Calculated properties

Formula & Symmetry & Theory & Bulk modulus [GPa] \\
\hline
C18H12F4MnN2O6 & P-1, No. 2 & r2SCAN+rVV10 & 26 \\
Pt8Si2B & C2/m, No. 12 & DFT-r2SCAN & 227 \\
SnZn3Rh4 & P4/mmm, No. 123 & DFT-r2SCAN & 195 \\
FeRb2F5 & Pnma, No. 62 & r2SCAN+U & 37 \\
Au2AgPtSc4 & R-3m, No. 166 & DFT-r2SCAN & 115 \\
InAsO4 & I41/amd & DFT-r2SCAN & 152 \\
SnTa2 & I4/mmm, No. 139 & DFT-r2SCAN & 178 \\
CuNi3 & Pmmn, No. 59 & DFT-r2SCAN & 205 \\
ordered Sr0.3Ca0.7 & C2/m, No. 12 & DFT-r2SCAN & 16 \\
NiLaBaO4 & I4mm, No. 107 & r2SCAN+U & 133 \\
RhTi6Te2 & P-62m, No. 189 & DFT-r2SCAN & 132 \\
Ca3IrC3N3 & P63/m, No. 176 & DFT-r2SCAN & 73 \\
PuSi2 & P6/mmm, No. 191 & DFT-r2SCAN & 100 \\
In4Mg4Sr5 & I4/m, No. 87 & DFT-r2SCAN & 30 \\
SnAgY3S7 & P63, No. 173 & DFT-r2SCAN & 58 \\
WV6Nb & Amm2, No. 38 & DFT-r2SCAN & 176 \\
Sn2Ag2Sc2La & R-3m, No. 166 & DFT-r2SCAN & 68 \\
YMgNi & C2/m & DFT-r2SCAN & 64 \\
ScNdSi & I4/mmm, No. 139 & DFT-r2SCAN & 72 \\
GeTe2 & Fdd2 & r2SCAN+rVV10 & 18 \\
Nb4Ta5Hf & P4/mmm, No. 123 & DFT-r2SCAN & 176 \\
Al3PtCa3Ge2 & P-62m, No. 189 & DFT-r2SCAN & 76 \\
IrRhSr2O8 & P-1, No. 2 & DFT-r2SCAN & 69 \\
HgCd3O4 & Pmn21 & DFT-r2SCAN & 95 \\
Sr2Mo2O5N & Pmmm & r2SCAN+U & 186 \\
C9H17NO6 & P21, No. 4 & r2SCAN+rVV10 & 22 \\
C4H8AgNO3S2 & P21/c, No. 14 & r2SCAN+rVV10 & 15 \\
TiCoP & P21/m & DFT-r2SCAN & 224 \\
AlCo2Mg2 & Immm, No. 71 & DFT-r2SCAN & 84 \\
CuIr2Rh & C2/m, No. 12 & DFT-r2SCAN & 294 \\
Ta4W3Ru & Pmmm & DFT-r2SCAN & 264 \\
Ga2Pt2MgSr & P-3m1, No. 164 & DFT-r2SCAN & 84 \\